First-principles data

According to optB88-vdW//rev-vdW-DF2, the reaction SiHCl3* → SiHCl2* + Cl* on Si-terminated MnP-type RhSi(011) (axes b < a < c) precovered with 3.8 PF3 per nm² (lateral cell area: 1.58 nm²) (remark: the same calculation in rev-vdW-DF2 missed its lab check on clean surfaces' barriers) has a forward activation barrier from the adsorbed reactant of 1.35 eV and an E_a,app (from the gas-phase reactant) of 0.77 eV.
At the optB88-vdW//rev-vdW-DF2 level, the reaction Ru(EtCp)(dmpd)* → Ru(cyclo[C(CHCH3)CHCHCHCH])(dmpd)* + H* on Ru(0001) precovered with 7.5 CO per nm² (1.59 nm² cell, dmpd: 2,4-dimethylpentadienyl) (remark: the same calculation in rev-vdW-DF2 missed its lab check on clean surfaces' barriers) shows a forward activation barrier from the adsorbed reactant of 0.46 eV and a ΔΔE_TS (covered − clean, each vs. gas phase) of -0.21 eV.
According to r2SCAN+rVV10//rev-vdW-DF2, CHOH* decomposition to CH* and OH* over the Si-terminated (210) facet of HfSi (lattice parameters ordered b < c < a) (remark: the same calculation in rev-vdW-DF2 missed its lab check) has a forward activation barrier from the adsorbed reactant of 0.25 eV.
At the r2SCAN+rVV10//rev-vdW-DF2 level, conversion of the ring species cyclo[CCHCHCHCH]* to cyclo[CCCHCHCH]* with release of H* onto Hf/N-terminated HfN(100) (remark: the same calculation in rev-vdW-DF2 missed its lab check) shows a forward activation barrier from the adsorbed reactant of 1.66 eV.
According to RPBE//rev-vdW-DF2, CH3NCCH2* dissociation to CH3N* + CH2C* on Ni2Al3(10-11)-Al (remark: the barrier may be far too high, as the path may not begin at the reactant's lowest pose) has a forward activation barrier from the adsorbed reactant of 1.72 eV and an E_a,app (from the gas-phase reactant) of -0.60 eV.
At the optB88-vdW//rev-vdW-DF2 level, the reaction SiH3CH3* → CH3* + SiH3* on Si-terminated tetragonal WSi2(112) precovered with 14.5 Si per nm² (1.24 nm² cell) (remark: the same calculation in rev-vdW-DF2 missed its lab check on clean surfaces' barriers; the surface itself rearranges; the layer rearranges into a lower form than its reference; an adsorbed state may be short-lived; the search may have missed a lower arrangement of the layer) shows a forward activation barrier from the adsorbed reactant of 1.95 eV.
At the rev-vdW-DF2 level, the loss of one H atom from adsorbed CH3NH to the Al/Ru-terminated RuAl(110) surface, leaving CH3N* and H* (remark: this method missed its lab check) shows a forward activation barrier from the adsorbed reactant of 0.62 eV.
According to optB88-vdW//rev-vdW-DF2, the reaction CH3N(CH3)CH2CH2NCH2* → CH3N(CH3)CH2CH2N* + CH2* on Co/Si-terminated CoSi2(110) (remark: the same calculation in rev-vdW-DF2 missed its lab check) has a forward activation barrier from the adsorbed reactant of 0.85 eV and an E_a,app (from the gas-phase reactant) of -1.85 eV.
At the optB88-vdW//rev-vdW-DF2 level, the reaction Ni(tmeda)(C2H4)Cl* → Ni(tmeda)Cl* + C2H4* on Al-terminated NiAl(100) (tmeda: tetramethylethylenediamine) (remark: the same calculation in rev-vdW-DF2 missed its lab check; a bond is so stretched that an adsorbate may be little more than its pieces; an earlier saddle may be higher; further bonds break past the saddle) shows a forward activation barrier from the adsorbed reactant of 0.06 eV.
At the r2SCAN+rVV10//rev-vdW-DF2 level, the reaction Sc(Me-amd)Cp2* → Sc(CH3NC(CH3)NCH2)Cp2* + H* on Al/Sc-terminated Al3Sc(111) precovered with 2.0 (Cp) per nm² (2.03 nm² cell, Me-amd: N,N'-dimethylacetamidinate) (remark: the same calculation in rev-vdW-DF2 missed its lab check on clean surfaces' barriers) shows a forward activation barrier from the adsorbed reactant of 1.22 eV and a ΔΔE_TS (covered − clean, each vs. gas phase) of 0.13 eV.
According to optB88-vdW//rev-vdW-DF2, the elementary step HCN* → CH* + N* on the Si-terminated (10-12) surface of TaSi2 at a preadsorbed Si coverage of 7.9 nm⁻² (lateral cell area: 1.53 nm²) (remark: the same calculation in rev-vdW-DF2 missed its lab check on clean surfaces' barriers) has a forward activation barrier from the adsorbed reactant of 1.11 eV, an E_a,app (from the gas-phase reactant) of -0.36 eV and a ΔΔE_TS (covered − clean, each vs. gas phase) of 0.84 eV.
According to r2SCAN+rVV10//rev-vdW-DF2, the formation of SiHCl2* and H* from SiH2Cl2* on the Ni/Si-terminated NiSi(111) slab with PF3 preadsorbed at a surface density of 2.6 nm⁻² (lateral cell area: 1.16 nm²) (remark: the same calculation in rev-vdW-DF2 missed its lab check on clean surfaces' barriers; the barrier may be too high, as the path starts above the reactants' lowest state; the layer rearranges into a higher form than its reference, and a lower one may exist) has a forward activation barrier from the adsorbed reactant of 0.62 eV, an E_a of the reverse step, with the products adsorbed apart as the reference of 2.17 eV and an E_a,app (from the gas-phase reactant) of 0.19 eV.
According to optB88-vdW//rev-vdW-DF2, the dissociation of Mo(N(CH3)2)4* into Mo(CH3NCH2)(N(CH3)2)3* and H* on Mo(321) with 5.4 preadsorbed Si atoms per nm² (lateral cell area: 1.67 nm²) (remark: the same calculation in rev-vdW-DF2 missed its lab check on clean surfaces' barriers) has a forward activation barrier from the adsorbed reactant of 0.65 eV and an E_a,app (from the gas-phase reactant) of -0.77 eV.
According to RPBE//rev-vdW-DF2, the reaction TiCp2* → Ti(cyclo[CCHCHCHCH])(Cp)* + H* on Si-terminated C49-TiSi2(021) (axes a < c < b) (remark: the surface itself rearranges) has a forward activation barrier from the adsorbed reactant of 0.35 eV.
At the rev-vdW-DF2 level, the reaction CHCCCHCHO* → CHCCCHCO* + H* on Ir(100) (remark: this method missed its lab check) shows a forward activation barrier from the adsorbed reactant of 0.64 eV.
At the optB88-vdW//rev-vdW-DF2 level, the reaction Pt(cyclo[CCHCHCHCH])(CH3)3* → Pt(CH3)3* + cyclo[CCHCHCHCH]* on Pt(111) (remark: the same calculation in rev-vdW-DF2 missed its lab check; an adsorbate's ring lies on the surface, and has nearly left its metal; a pose with a barely broken bond is lower; the saddle has no imaginary mode on a rigid slab) shows a forward activation barrier from the adsorbed reactant of 0.21 eV.